Calculations on the model's only As atom bonded to two Ga, one Al and one H in the GaAs in a stack of Al2O3-covered, arsenic-terminated GaAs(001) with PBEsol on HSE06 geometries (remark: atoms' shifts narrowly missed their lab check; one small model of the interface) yield an initial-state As 3d binding-energy shift (relative to the mean line inside the GaAs) of -0.36 eV.